According to r2SCAN meta-GGA, diffusion of the pair of substitutional Cl and a vacancy on N sites along the (11-21) twin boundary in WC-type TaN (remark: not checked against measurements; not relaxed in its magnetic state) has a lowest activation energy for migration along the boundary minus that in the bulk of 0.00 eV and a migration barrier in the easiest direction minus the bulk's, plus the segregation energy of -4.10 eV.